c-boron nitride, C(N)-Vac(B) associate, charge -1, spin 1/2, about Cs symmetry, nucleus: B with 4 N at 1.50 to 1.58 Å, 1.5 Å from the atom with the most spin, mean of 2 alike
functional: r²SCAN on HSE06 geometries
remark: in a test radical the isotropic part was over 25% off the all-electron value
isotropic ¹¹B hyperfine coupling constant: -15.6 MHz
A_dip(¹¹B) (A∥ = A_iso + 2A_dip): 1.75 MHz